Simulation summary

crystal; space group; case; method; remark; result
pentatungsten trisilicide (W5Si3); I4/mcm; Cl at a vacancy of W near W on Si's site, replacing one 8h Si atom; PBEsol + defect scattering theory; "not checked against measurements; spin-orbit coupling would change it"; average residual resistivity per at.% over crystal directions, dilute limit 82.9 μΩ cm per at.%
titanium disilicide (TiSi2); Cmcm; vacancy–hydrogen defect pair (V_Ti–H_i); PBEsol + defect scattering theory; "not checked against measurements; another form may be the real one"; average residual resistivity per at.% over crystal directions, dilute limit 71.3 μΩ cm per at.%
calcium disilicide (CaSi2); R-3m; vacancy–oxygen defect pair (V_Si–O_i), vacant Si 6c position whose closest neighbor is Si, 2.38 Å away; RPBE + defect scattering theory; not checked against measurements; average residual resistivity per at.% over crystal directions, dilute limit 92.4 μΩ cm per at.%
Pd-Al compound Pd2Al3; P-3m1; C at a vacancy of Pd near Pd on Al's site, substituting one 2d Al atom; r2SCAN + defect scattering theory; "not checked against measurements; less reliable, as a host atom has left its site"; "average residual resistivity per at.% over crystal directions, dilute limit 42.7 μΩ cm per at.%; Δρ_0,a/c in the dilute limit 33.4 μΩ cm per at.%; specific residual resistivity along the c axis (dilute limit) 61.4 μΩ cm per at.%"
HfSi2; Cmcm; interstitial C next to a vacancy of Hf; LAK + defect scattering theory; not checked against measurements; average residual resistivity per at.% over crystal directions, dilute limit 79.4 μΩ cm per at.%
niobium trialuminide (Al3Nb); I4/mmm; vacancy–oxygen defect pair (V_Al–O_i), empty 2b Al site, TiAl3-type (D0_22) structure; PBEsol + defect scattering theory; "not checked against measurements; only the initial slope, as a whole at.% may add far less"; average residual resistivity per at.% over crystal directions, dilute limit 494 μΩ cm per at.%
Al3Hf; I4/mmm; interstitial N next to a vacancy of Hf, D022 structure; r2SCAN + defect scattering theory; not checked against measurements; "average residual resistivity per at.% over crystal directions, dilute limit 35.4 μΩ cm per at.%; Δρ_0,a/c in the dilute limit 32.2 μΩ cm per at.%; specific residual resistivity along the c axis (dilute limit) 41.8 μΩ cm per at.%"